With r2SCAN+U, we obtain for AgMn3O8 (C2/m) a per-axis rms displacement of Ag atoms from equilibrium at 0 K of 0.041 Å, a per-axis rms displacement of Mn atoms from equilibrium at 0 K of 0.038 Å and a per-axis rms displacement of O atoms from equilibrium at 0 K of 0.062 Å.
With DFT-r2SCAN, we obtain for zircon-type HoAsO4 a per-axis rms displacement of Ho atoms from equilibrium at 0 K of 0.029 Å, a per-axis rms displacement of As atoms from equilibrium at 0 K of 0.033 Å and a per-axis rms displacement of O atoms from equilibrium at 0 K of 0.058 Å.
With DFT-r2SCAN, we obtain for ScCuGe (P-62m) a per-axis rms displacement of Sc atoms from equilibrium at 0 K of 0.044 Å, a per-axis rms displacement of Cu atoms from equilibrium at 0 K of 0.045 Å and a per-axis rms displacement of Ge atoms from equilibrium at 0 K of 0.039 Å.
With r2SCAN+U, we obtain for Cu2NiSiO5 (C2/m) a per-axis rms displacement of Cu atoms from equilibrium at 0 K of 0.042 Å, a per-axis rms displacement of Ni atoms from equilibrium at 0 K of 0.041 Å, a per-axis rms displacement of Si atoms from equilibrium at 0 K of 0.041 Å and a per-axis rms displacement of O atoms from equilibrium at 0 K of 0.054 Å.
With DFT-r2SCAN, we obtain for fluorite CdF2 a per-axis rms displacement of Cd atoms from equilibrium at 0 K of 0.037 Å and a per-axis rms displacement of F atoms from equilibrium at 0 K of 0.062 Å.
Calculations on monoclinic Ni4B3 with DFT-r2SCAN yield a per-axis rms displacement of Ni atoms from equilibrium at 0 K of 0.039 Å and a per-axis rms displacement of B atoms from equilibrium at 0 K of 0.058 Å.
Calculations on PrCd (Pm-3m) with DFT-r2SCAN yield a per-axis rms displacement of Pr atoms from equilibrium at 0 K of 0.042 Å and a per-axis rms displacement of Cd atoms from equilibrium at 0 K of 0.049 Å.
Calculations on CdSO4·H2O (P2_1/c) with DFT-r2SCAN yield a per-axis rms displacement of Cd atoms from equilibrium at 0 K of 0.042 Å, a per-axis rms displacement of H atoms from equilibrium at 0 K of 0.130 Å, a per-axis rms displacement of S atoms from equilibrium at 0 K of 0.045 Å and a per-axis rms displacement of O atoms from equilibrium at 0 K of 0.066 Å.